[hybrid DFT (HSE06)] rhombohedral Pb3Se5Zn2 [R3m, No. 160], +2% biaxial strain in the (0001) plane, other dimensions held: theoretical smallest valence-to-conduction band gap at the same k-point = 1.365 eV
[DFT-LDA] orthorhombic B4Co2LaRu2Y [C222, No. 21], +0.75% uniaxial strain along [100]: electronic DOS in a window of about ±0.2 eV centered on the Fermi energy = 0.269 states/eV per atom
[optB88-vdW] monoclinic AsNiSb [P21/c, No. 14], on the lattice of IrSbAs: electronic DOS in a window of about ±0.4 eV centered on the Fermi energy = 0.521 states/eV per atom
[DFT (r2SCAN)] tetragonal Ag2CaZr2 [I4/mmm, No. 139]: ρλ along the c-axis = 17.05 10⁻¹⁶ Ω m²